Calculations on monoclinic Li3PO2S2 in No. 14 with DD-RSH-CAM yield a calculated VBM–CBM gap of 6.20 eV. Calculations on CsGe3NbO9 in R32 with r2SCAN, of the electrons alone, at long wavelengths yield a n of 1.680 and a birefringence of 0.015. Calculations on δ-Pd2Al3 in P-3m1 with r2SCAN, for the best-conducting or the mean polarisation yield a ħω_p of the lowest plasmon (most conductive polarisation or polarisation average) of 16.78 eV. Calculations on Sc3Cd3CN in P3m1 (wavelength: 633, thickness: 10) with PBEsol, for the best-conducting or the mean polarisation (remark: above a zero of ε1 at 7.53 eV that is too damped to count) yield a ħω_p of the lowest plasmon (most conductive polarisation or polarisation average) of 11.68 eV. With DFT-r2SCAN, we obtain for hexagonal Na5Pb3Sb in No. 193 a formation energy of -0.13 eV/atom. With r2SCAN with the coupling to phonons, we obtain for B2 TiRu in No. 221 a γ (r2SCAN) of 1.20 mJ/(mol K²). With DFT-r2SCAN, we obtain for tetragonal Mg7Pt2C in No. 139 a crystal density of 5.46 g/cc, an energy relative to the most stable decomposition products of 246 meV atom⁻¹, an E_coh per atom of 3.34 eV/atom and a total DOS at the Fermi energy of 0.38 per eV per atom. With DFT-r2SCAN, we obtain for orthorhombic Th2Pd3Ge4 in No. 63 an energy relative to the most stable decomposition products of 23 meV atom⁻¹, an E_coh per atom of 5.20 eV/atom and a total DOS at the Fermi energy of 0.45 per eV per atom. Calculations on orthorhombic Cs3PO2S2 in No. 62 (gap: G0W0) with the Bethe-Salpeter equation (on r2SCAN's bands) yield a BSE binding energy of the lowest singlet exciton of 1.098 eV, an energy offset ΔE of the lowest optically bright exciton from the lowest singlet state of 11 meV, an E(first non-dark singlet) − E(S1) of 11 meV, a total oscillator strength per unit volume of the lowest-energy bright exciton of 0.23 per nm³, an oscillator strength of the first bright exciton along its strongest polarization direction of 0.7 per nm³ and a singlet–triplet energy gap ΔEST of 434.8 meV. Calculations on cubic CaMgRhH6 in No. 216 with DFT-r2SCAN yield a formation energy of -0.37 eV/atom. Calculations on HfRe2N in I4/mmm with DFT-r2SCAN yield a magnetic moment per atom of 0.00 μB/atom. Calculations on K2Li2Th3P4 in P-3m1 with r2SCAN+rVV10 yield a formation energy of -1.15 eV/atom. Calculations on orthorhombic Rb2Ge2Se5 in No. 63 (gap: HSE06, wavelength: 589, thickness: 500) with r2SCAN with spin-orbit coupling, by independent particles and with the shift to HSE06's gap yield a linear absorption coefficient at a wavelength of 589 nm including spin-orbit effects of 0.00 per μm. Calculations on hexagonal KZnAs in No. 187 with r2SCAN with spin-orbit coupling yield an E_inv (r2SCAN, negative for inverted bands) of 0.82 eV. With DD-r2SCANH with spin-orbit coupling, we obtain for orthorhombic CsBa2LuS4 in No. 65 a calculated VBM–CBM gap of 3.57 eV. With DFT-r2SCAN, we obtain for rhombohedral CsTe2O6 in No. 166 an average lattice thermal conductivity κL at 300 K without isotope scattering (Boltzmann transport equation, r2SCAN) of 2.56 W/mK and a 4ph scattering rate Γ_4ph normalised by the total rate for heat-carrying modes at 300 K (BTE with r2SCAN force constants) of 14 %. With DFT-r2SCAN, we obtain for orthorhombic CaReH8 in No. 44 a V/N of 8.2 Å3/atom. Calculations on orthorhombic ScReGe2 in No. 55 with DFT-r2SCAN yield a charge-current spin polarization Pj (majority spin positive) of 0.0 %. With DFT-HSE06, we obtain for trigonal Li5Zn2P3 in No. 156 a calculated smallest direct gap of 2.16 eV. Calculations on hexagonal Nb3SbS6 in No. 189 with DFT-r2SCAN yield a magnetic moment per atom of 0.00 μB/atom. Calculations on Mo2Te3Se in P3m1 with r2SCAN+rVV10 (remark: or more) yield a maximum eigenvalue of the hole effective-mass tensor of 50 mₑ. With r2SCAN+rVV10, we obtain for NaCl-type LaO a calculated VBM–CBM gap of 0.00 eV. As measured, it has a band gap of 0 eV (NaCl type, metallic, no gap). With DFT-r2SCAN, we obtain for tetragonal HfTaNb4 in No. 123 a V/N of 18.7 Å3/atom. With r2SCAN+rVV10, we obtain for BaNiTe2 in P4/nmm a calculated VBM–CBM gap of 0.00 eV. With DFT-r2SCAN, we obtain for tetragonal AgAu3 in No. 139 a V/N of 17.5 Å3/atom. With DFT-r2SCAN, we obtain for pyrochlore Dy2Ti2O7 a crystal density of 6.90 g/cc and an energy relative to the most stable decomposition products of 14 meV atom⁻¹. Experimentally, it has a density of 6870 kg/m³. Calculations on monoclinic LiSbF4 in No. 4 with DFT-PBEsol yield an e33,max of 1.07 C/m2, a max. k_t² of 28.8 %, a k²_max (thickness-shear mode) of 17.6 %, a maximum e31,f of 0.51 C/m2 and a (e31,f²/ε)_max of 3.1 GPa. With DFT-r2SCAN, we obtain for trigonal Mn2NH in No. 164 a V/N of 8.5 Å3/atom. With G0W0 with spin-orbit coupling, we obtain for hexagonal Ca(OH)I in No. 186 a calculated VBM–CBM gap of 5.24 eV. Calculations on trigonal Li3Ba in No. 164 with DFT-r2SCAN (remark: the magnetic order is undecided) yield a site magnetic moment (max.) of 0.24 μB, a net magnetization of 0.03 T, an abs((N_↑ − N_↓)/(N_↑ + N_↓)) at EF of 16 % and an energy advantage of parallel spin alignment over the best alternative arrangement of 154 meV per magnetic atom. With PBEsol, fully quasi-harmonic, we obtain for cubic ordered Ag3Cd0.5Zn0.5 in No. 225 a full-QHA αV/3 at 300 K (PBEsol) of 22.6 ppm/K. Calculations on rhombohedral AgInS2 in No. 166 with DFT-HSE06 yield a magnetic moment per atom of 0.00 μB/atom.